Calculated properties

crystal; symmetry; case; functional; net moment [μB/atom]
CdMn2Br6; C2/m, #12; 2D slab, 2 layers; DFT (LDA); 1.11
Mn3Ir; Fm-3m, #225; -; DFT (r2SCAN); 3.02